Calculated properties

compound	system	functional	remark	lowest-energy charge state over the entire InP bandgap [e]
interstitial H near the interface of HfO2 on In-terminated InP(001)	1.5 Å into the InP from interface 2, the lower cation-terminated (001) face of InP against HfO2, bonded to 1 P at charge +1, bonded to 1 P at charge -1	HSE06 hybrid DFT	one site in one model; shallow levels aren't counted	1